DFT results

- monoclinic HfO$_{2}$(001) sandwiched between Ti$_{3}$AlC(001) electrodes, Hf atom (bonded to 1 N at 2.06 Å and 5 O at 2.09 to 2.41 Å; bonded to the added N; 2.9 Å into the monoclinic HfO2(001) from the electrode's outer plane) at N on O's site (1.7 Å into the monoclinic HfO2(001) from the electrode's outer plane) in a stack: PBEsol ΔSCF on r2SCAN geometries (remark: atoms' shifts narrowly missed their lab check; one small model of the interface; atoms move off their sites; the stack's own moments are left out; a final state screened by an electron from the metal, up to 1 eV under the poorly screened one; the oxide's binding energies are probably too high) ΔE$_{B}$(Hf 4f) relative to HfF$_{4}$ vapor (solid referred to the Fermi level, vapor to the vacuum level) -8.92 eV